Computed values

| crystal | space group | functional | result |
|---|---|---|---|
| Cu₄Se₃ | R3̄m, rhombohedral | r²SCAN, from the Fermi surface | mean plasma frequency in r2SCAN 3.24 eV |
| Cu₂HgGeTeS₃ | Cm, monoclinic | DFT-r2SCAN | lattice thermal conductivity along a at 300 K by the Boltzmann equation in r2SCAN 1.44 W/(m K); lattice thermal conductivity along b at 300 K by the Boltzmann equation in r2SCAN 1.44 W/(m K); lattice thermal conductivity along c at 300 K by the Boltzmann equation in r2SCAN 1.23 W/(m K); free path beyond which half of the heat is carried at 300 K by the Boltzmann equation in r2SCAN 56.7 nm; mean lattice thermal conductivity with one isotope of each element at 300 K by the Boltzmann equation in r2SCAN 1.32 W/(m K); share of the heat-carrying phonons' scattering that is by four-phonon collisions at 300 K by the Boltzmann equation in r2SCAN 23.6 % |
| (314) Sc₄Rh₃Ir surface | I4/mmm, tetragonal | DFT-r2SCAN | work function 3.43 eV |
| (310) ordered Sr₀.₂₅Ca₀.₇₅O surface | Pm3̄m, cubic | DFT-r2SCAN | surface energy 0.97 J/m2 |
| Cu₂ZnHfTe₄ | P4̄2m, tetragonal | r²SCAN+rVV10 | volume 27.2 Å³/atom |
| CsAgTe | P6₃/mmc, hexagonal | an optimally tuned hybrid with spin-orbit coupling | theoretical band gap 1.85 eV |
| Ni₃GeO₆ | R3̄, rhombohedral | r²SCAN+U | density 6.11 g/cm³; energy above competing phases 56 meV/atom |
| SrPd₂Zn₂ | I4/mmm, tetragonal | DFT-r2SCAN | ratio of the second-greatest to the greatest of the three principal plasma energies 1; share of sunlight that a flat surface absorbs 34 %; transmittance of daylight through a film 10 nm thick 37 %; plasmonic quality −ε1/ε2 at 633 nm 0.79; reflectance at 633 nm 66 %; contrast of the reflectance between polarisations at 633 nm 6 points |